DFT results

Compound	Space group	Case	Method	Remark	Result	observed
ordered Ta₀.₅Nb₀.₅P	P3m1	-	PET-OMAD-S (machine-learned potential)	-	shear modulus (Hill average) 87.92 GPa; Young's modulus (Hill average) 226.5 GPa; elastic constant C11 272.5 GPa; elastic constant C12 140.1 GPa; elastic constant C13 121.5 GPa; elastic constant C33 292.4 GPa	-
HfVO₄	Pmn2₁	-	MACE-MPA-0 (machine-learned potential)	-	shear modulus (Hill average) 40.62 GPa; Young's modulus (Hill average) 111.2 GPa; energy relative to the I-4m2 structure -7.07 meV/atom; Poisson's ratio (Hill average) 0.368; longitudinal speed of sound in a polycrystal 5.592 km/s; transverse speed of sound in a polycrystal 2.552 km/s	-
CdHgZnSe3	P3m1	-	Stillinger-Weber (force field)	-	shear modulus (Hill average) 24.68 GPa; Young's modulus (Hill average) 64.72 GPa; elastic constant C11 99.94 GPa; elastic constant C12 42.69 GPa; elastic constant C13 35.42 GPa; elastic constant C33 88.41 GPa	-
Al₃P₂As	I4̄m2	-	PET-OMAD-S (machine-learned potential)	-	shear modulus (Hill average) 40.13 GPa; Young's modulus (Hill average) 102.7 GPa; elastic constant C11 140.0 GPa; elastic constant C12 34.54 GPa; elastic constant C13 59.86 GPa; elastic constant C33 112.5 GPa	-
In₂BSb₃	Imm2	-	PET-OMat-S (machine-learned potential)	-	shear modulus (Hill average) 26.11 GPa; Young's modulus (Hill average) 66.42 GPa; Poisson's ratio (Hill average) 0.272; Vickers hardness (empirical estimate) 3.943 GPa; longitudinal speed of sound in a polycrystal 3.825 km/s; transverse speed of sound in a polycrystal 2.141 km/s	-
Nb₄SbAsN₂	Pc	-	PET-OMat-S (machine-learned potential)	-	shear modulus (Hill average) 60.76 GPa; Young's modulus (Hill average) 162.0 GPa	-
skutterudite iridium triantimonide	-	constrained to the CoSb₃ lattice	DFT (PBE)	-	shear modulus (Hill average) 68.23 GPa; Young's modulus (Hill average) 177.8 GPa; elastic constant C11 269.4 GPa; elastic constant C12 90.76 GPa; elastic constant C44 56.92 GPa	-
B1 lead monotelluride	-	-	r2SCAN meta-GGA	-	shear modulus (Hill average) 25.50 GPa; Young's modulus (Hill average) 63.80 GPa; elastic constant C11 114.8 GPa; elastic constant C12 6.70 GPa; elastic constant C44 14.59 GPa	shear modulus 21.1 GPa (rock salt, ultrasonic sound velocity), Young's modulus 54.1 GPa (rock salt, ultrasonic sound velocity), C11 107.95 GPa (altaite, 298 K), C12 7.64 GPa (altaite, 298 K), C44 13 GPa (rock salt, 300 K)
K₂PdF₄ (potassium tetrafluoropalladate(II))	I4/mmm	-	MACE-MPA-0 (machine-learned potential)	-	shear modulus (Hill average) 15.54 GPa; Young's modulus (Hill average) 41.27 GPa; elastic constant C11 69.78 GPa; elastic constant C12 22.61 GPa; elastic constant C13 26.37 GPa; elastic constant C33 70.02 GPa	-
SbInSe₂Te	R3m	-	PET-OMAD-S+D3(BJ) (machine-learned potential)	-	shear modulus (Hill average) 17.27 GPa; Young's modulus (Hill average) 46.53 GPa; elastic constant C11 79.90 GPa; elastic constant C12 38.39 GPa; elastic constant C13 41.08 GPa; elastic constant C33 59.74 GPa	-
fluorite titanium(IV) oxide	Fm3̄m	-	SevenNet-0 (machine-learned potential)	-	shear modulus (Hill average) 95.83 GPa; Young's modulus (Hill average) 256.5 GPa; elastic constant C11 566.4 GPa; elastic constant C12 112.9 GPa; elastic constant C44 49.09 GPa; Poisson's ratio (Hill average) 0.338	TiO2 (phase not stated): Poisson's ratio 0.28 (polycrystal, 298 K); TiO2 (rutile, P42/mnm): shear modulus 112.4 GPa (298 K, isotropic average); TiO2 (tetragonal): Young's modulus 283 GPa
Sr₄AlSbO₈	C2/m	-	PET-MAD-S 1.6 (machine-learned potential)	-	shear modulus (Hill average) 76.56 GPa; Young's modulus (Hill average) 190.3 GPa	-
MnFe	Pm3̄m	-	PET-OMat-S (machine-learned potential)	-	shear modulus (Hill average) 80.52 GPa; Young's modulus (Hill average) 215.4 GPa; elastic constant C11 275.4 GPa; elastic constant C12 193.4 GPa; elastic constant C44 126.3 GPa; Poisson's ratio (Hill average) 0.337	-
B2 AuTi	Pm3̄m	-	EAM (force field)	-	shear modulus (Hill average) 19.29 GPa; Young's modulus (Hill average) 55.19 GPa; elastic constant C11 133.6 GPa; elastic constant C12 131.1 GPa; elastic constant C44 58.52 GPa; Poisson's ratio (Hill average) 0.430	-
Ba₂PbRuO₆	C2/m	-	MACE-MPA-0 (machine-learned potential)	-	shear modulus (Hill average) 46.67 GPa; Young's modulus (Hill average) 120.5 GPa; Poisson's ratio (Hill average) 0.291; longitudinal speed of sound in a polycrystal 4.637 km/s; transverse speed of sound in a polycrystal 2.515 km/s; elastic Debye temperature 336.7 K	-
In₃PAs₂	P3m1	-	DFT (PBE)	doubtful: the k-mesh, or the interpolation on it, may be too coarse	shear modulus (Hill average) 21.41 GPa; Young's modulus (Hill average) 56.40 GPa; elastic constant C11 81.29 GPa; elastic constant C12 44.64 GPa; Poisson's ratio (Hill average) 0.317; Vickers hardness (empirical estimate) 3.233 GPa	-